Calculated properties

| Compound | Space group | Functional | Result |
|---|---|---|---|
| NbAu3Zn2 | P4/mmm | r²SCAN | Zn quadrupolar coupling magnitude 1.87 MHz; highest-frequency Zn NQR line 0.560 MHz |
| LaAu₃Al₄ | P4/mmm | r²SCAN | Al quadrupolar coupling magnitude 2.68 MHz; highest-frequency Al NQR line 0.732 MHz |
| Sr₂Pt₄CuSb₃ | P4̄m2 | r²SCAN | Cu quadrupolar coupling magnitude 8.92 MHz; highest-frequency Cu NQR line 4.46 MHz |
| TiGeTe | P4/nmm | r2SCAN+rVV10 | Ge quadrupolar coupling magnitude 62.1 MHz; highest-frequency Ge NQR line 10.3 MHz; tellurium electric field gradient (Vzz) -4.80 ×10²¹ V/m²; quadrupole asymmetry parameter for tellurium 0.00 |
| LaNiGe3 | Cmmm | r²SCAN | Ni quadrupolar coupling magnitude 18.1 MHz; highest-frequency Ni NQR line 9.05 MHz |
| La₂Ag₃GaAl₄ | P4̄m2 | r²SCAN | Ga quadrupolar coupling magnitude 24.8 MHz; highest-frequency Ga NQR line 12.4 MHz |
| Ni2ZnGa2 | P4/mbm | r²SCAN | Zn quadrupolar coupling magnitude 24.9 MHz; highest-frequency Zn NQR line 7.47 MHz; gallium electric field gradient (Vzz) 4.80 ×10²¹ V/m²; quadrupole asymmetry parameter for gallium 0.91; Ga quadrupolar coupling magnitude 19.8 MHz; highest-frequency Ga NQR line 11.2 MHz |
| HfNiC | P6̄2m | r²SCAN | Ni quadrupolar coupling magnitude 8.89 MHz; highest-frequency Ni NQR line 5.13 MHz |
| SrAu₄In₂Al | R3̄m | r²SCAN | In quadrupolar coupling magnitude 128 MHz; highest-frequency In NQR line 21.3 MHz; aluminum electric field gradient (Vzz) 0.94 ×10²¹ V/m²; quadrupole asymmetry parameter for aluminum 0.00; Al quadrupolar coupling magnitude 3.35 MHz; highest-frequency Al NQR line 1.00 MHz |
| CoNi₂Sn₄ | R3̄m | r²SCAN | Ni quadrupolar coupling magnitude 4.73 MHz; highest-frequency Ni NQR line 2.46 MHz |
| MgZr2C | P63/mmc | r²SCAN | Zr quadrupolar coupling magnitude 22.9 MHz; highest-frequency Zr NQR line 6.87 MHz; carbon electric field gradient (Vzz) 0.18 ×10²¹ V/m²; quadrupole asymmetry parameter for carbon 0.00 |
| HfVMo | Imma | r²SCAN | V quadrupolar coupling magnitude 1.26 MHz; highest-frequency V NQR line 0.269 MHz; molybdenum electric field gradient (Vzz) 7.23 ×10²¹ V/m²; quadrupole asymmetry parameter for molybdenum 0.38; Mo quadrupolar coupling magnitude 3.85 MHz; highest-frequency Mo NQR line 1.12 MHz |
| CsCa₂Br₅ | Immm | r2SCAN+rVV10 | Ca quadrupolar coupling magnitude 0.509 MHz; highest-frequency Ca NQR line 0.108 MHz |
| La₂Zr₂O₇ pyrochlore | - | r²SCAN | Zr quadrupolar coupling magnitude 48.3 MHz; highest-frequency Zr NQR line 14.5 MHz |
| RbLaTiSe₄ | P2₁/m | r2SCAN+rVV10 | La quadrupolar coupling magnitude 44.9 MHz; highest-frequency La NQR line 9.28 MHz; titanium electric field gradient (Vzz) -2.84 ×10²¹ V/m²; quadrupole asymmetry parameter for titanium 0.48; Ti quadrupolar coupling magnitude 17.0 MHz; highest-frequency Ti NQR line 3.55 MHz |
| Ba₂LaPaO₆ | P2₁/c | r²SCAN | La quadrupolar coupling magnitude 18.6 MHz; highest-frequency La NQR line 3.90 MHz; protactinium electric field gradient (Vzz) 9.45 ×10²¹ V/m²; quadrupole asymmetry parameter for protactinium 0.74 |